Computed values

compound  system  method  remark  quadrupole coupling C_Q of ¹⁷O [MHz]  field-gradient asymmetry η
amorphous InGaZnO4  O atom (bonded to 1 In, 1 Ga and 1 Zn at 1.83 to 2.14 Å), quenched sample no. 8, free of defects  r2SCAN  such values missed their lab check; a learned potential made the glass  4.71  0.47